Calculated properties

hydroxyl-covered monoclinic HfO₂(1̄11) with OH densities of 2.3 nm⁻² (terminal) and 2.3 nm⁻² (bridging), O atom (in C4H13N2OZr; bonded to H and Zr) of the adsorbed product of the step O-Zr(NMe2)3* + H2O → O-Zr(NMe2)2(OH)* + HNMe2 (earlier: Zr(NMe2)4 binds at O-H and loses NMe2 as HNMe2), coverage 0.76 per nm²
functional: r2SCAN+rVV10
remark: the product may have lower forms
bond length O-H: 0.95 Å
bond length O-Zr: 1.96 Å
height above the adsorbate-free surface's top heavy atom: 2.8 Å

Si₀.₅Ge₀.₅(100)-p(2×2) (clean, asymmetric-dimer model), O atom (bonded to H and C, and to Si of the surface) of intact adsorbed EtOH, coverage 0.82 per nm²
functional: r2SCAN+rVV10
remark: one random arrangement of the alloy
bond length O-H: 0.98 Å
bond length O-C: 1.48 Å
bond length O-Si (to the surface): 1.90 Å
height above the adsorbate-free surface's top heavy atom: 1.1 Å

bare β-Ga2O3(010), O atom (bonded to H and C; donating an H bond to O) of intact adsorbed acetic acid, coverage 0.73 per nm²
functional: r2SCAN+rVV10
remark: the surface is metastable, as it has a lower form; at best metastable, as a reacted form is lower; a bond of the surface opens
bond length O-H: 1.01 Å
bond length O-C: 1.35 Å
hydrogen-bond length from H to its acceptor (donated to O): 1.50 Å
height above the adsorbate-free surface's top heavy atom: 1.9 Å